Calculated properties

Crystal  Symmetry  System  Theory  Result
YAsS (010) surface  Pnma, #62  t_film = 3.8 Å  GGA-PBEsol  conduction band minimum below the vacuum level 4.81 eV
ordered Mg₀.₂Cd₀.₄Zn₀.₄Se  R3m, #160  -  r²SCAN  electron effective mass 0.13 m_e